Simulation summary

(111)-oriented Si surface capped with Cl atoms, reaction GeCl2(g) + Cl* → GeCl3* (insertion in a surface bond) at a surface Si atom, A_cell = 1.15 nm² / HSE06-D3(BJ)//r2SCAN+rVV10 with a ωB97M-V cluster correction (remark: not checked against measurements) / adsorption energy before reaction (negative if bound): -0.37 eV / reaction energy (from the separated reactants to the product): 0.58 eV
α-cristobalite SiO2(101) surface with a single-silanol density of 4.9 nm⁻², reaction O-SiMe3* + InMe3 → O-InMe2* + SiMe4 (inhibitor's displacement; following O-H* + SiMe3(NMe2) → O-SiMe3* + HNMe2; the grafted Si is bonded to one O of the surface), in-plane supercell area 1.63 nm² / r2SCAN+rVV10 (remark: not checked against measurements) / adsorption energy before reaction (negative if bound): -0.95 eV / reaction energy (from the separated reactants to the separated products): -0.30 eV / reaction energy (from the separated reactants to the adsorbed products, before desorption): -0.79 eV / desorption energy of the gaseous product: 0.48 eV